DFT results

MgBe₂V₂O₈ [P-3]
functional: DFT-HSE06
computed smallest direct band-gap energy Eg,dir: 5.03 eV